Calculated properties

Crystal	Case	Method	Remark	Arrhenius activation energy for reaction from the adsorbed state (250 °C) [eV]	log10(ν / s⁻¹) of the reaction out of the adsorbed state at 250 °C	log10 of the first-order rate constant for reaction of the adsorbed species, in s⁻¹, at 250 °C
amorphous SiO2 surface with an OH density of 4.1 nm⁻²	reaction O-H* + Ru(acac)3 → O-Ru(acac)2* + Hacac (Ru(acac)3 = tris(acetylacetonato)ruthenium) at a full inhibitor layer of acetic acid (bound by AcOH + OH* → C2H3O2* + H2O; 3.4 per nm²), less one molecule per cell,, 1.45 nm² supercell, gas pressure 10 Pa	transition-state theory on r²SCAN+rVV10	not checked against measurements; crowded by its periodic images; from a constrained structure, not a true saddle; one patch of a glass that a learned potential made; the slab has a lower form; the top may be a constrained point on the way into the layer; with estimated vibrations	1.74	10.5	-6.3